First-principles data

Formula, Symmetry, System, Method, Remark, Result
RuNi2Pt2Pd, P4mm, -, DFT (r2SCAN), -, density of states within about 0.4 eV of the Fermi level 1.164 states/eV per atom; spin polarisation near the Fermi level -24.11 %; largest spin moment on one atom 0.971 μB
ordered VS0.5Se1.5, Pmn21, (001)-plane biaxial strain: -1.5%, r2SCAN+rVV10, "doubtful: the average over energy may be far from the value at the Fermi level itself, and can even change the other way", density of states within about 0.4 eV of the Fermi level 0.512 states/eV per atom
Lu2CoGa8, P4/mmm, -, DFT-LDA, -, density of states within about 0.4 eV of the Fermi level 0.339 states/eV per atom
Ni12AlSi3, P4/mmm, +1.5% strain applied along the [001] axis, DFT (r2SCAN), -, "density of states within about 0.4 eV of the Fermi level 0.733 states/eV per atom; energy relative to the unstrained cell 1.483 meV/atom; uniaxial stress, positive in tension 3.161 GPa"